DFT results

Calculations on alpha-NaS with PET-OMAD-S (machine-learned potential) yield a minimum optical phonon frequency ω_min at the Γ point (imaginary modes negative) of 56.83 cm-1.